Computed values

formula; space group; functional; electronic density of states at the Fermi level N(EF) [per eV per atom]
AlHf4S8; F-43m, No. 216; r2SCAN; 0.32